r2SCAN gives WTi3O8 (Immm) a longest distance from W to its first shell of neighbours of 1.984 Å.
r2SCAN predicts that WNi2Si3 (No. 26) ((100) in-plane biaxial strain of -0.75%) has a longest distance from W to its first shell of neighbours of 2.838 Å and a strain normal to the (100) plane of 0.646 %.